1. TiSiO4 in Cmmm, biaxial ε_∥ = -1.5%, (010) plane: rigid-ion Morse (force field) lowest zone-center optical phonon frequency (negative if imaginary) 120.3 cm^-1
2. BaI2 in Fm-3m: PBE lowest zone-center optical phonon frequency (negative if imaginary) 70.84 cm^-1, average ε_∞ 3.765, directionally averaged long-wavelength refractive index 1.940, refractive index difference n_e − n_o 0.000
3. Ag2LiScCl6 in Fm-3m: PET-OMat-S (machine-learned potential) lowest zone-center optical phonon frequency (negative if imaginary) -116.2 cm^-1
4. Al4N3P in P-6m2: PBE+D3(BJ) lowest zone-center optical phonon frequency (negative if imaginary) -387.2 cm^-1
5. GeSi3 in Imm2, biaxial ε_∥ = +1%, (010) plane: GFN1-xTB (tight binding) lowest zone-center optical phonon frequency (negative if imaginary) 69.03 cm^-1
6. CsI in Fm-3m, biaxial ε_∥ = -1.5%, (001) plane: PBE+D3(BJ) lowest zone-center optical phonon frequency (negative if imaginary) 62.09 cm^-1
7. elpasolite Cs2LiLaCl6: r²SCAN lowest zone-center optical phonon frequency (negative if imaginary) 27.04 cm^-1
8. Y2InGaSe6 in P-6m2: LDA lowest zone-center optical phonon frequency (negative if imaginary) -131.0 cm^-1